DFT results

AgSb<sub>2</sub>AlTe<sub>5</sub> (P3m1, #156), Zn<sub>Al</sub>, 1 in 4; r2SCAN+rVV10; energy of substitution: 0.14 eV
CdZnO<sub>2</sub> (P3m1, #156), Ga<sub>Zn</sub>, under -0.75% of biaxial strain in the (0001) plane (on the ordered crystal's own axes), 1 in 9; LDA (remark: doubtful: it includes the strain energy of another functional's geometry); energy of substitution: -1.12 eV
Mg<sub>2</sub>ScGa<sub>3</sub>O<sub>8</sub> (Cm, #8), Al<sub>Ga</sub> (site 3 of 3), 1 in 6; LDA (remark: doubtful: it includes the strain energy of another functional's geometry); energy of substitution: -3.12 eV
cubic perovskite KMgF3 (Pm-3m), Bi substituting for Mg, 1 in 7; GGA-PBE; energy of substitution: 7.42 eV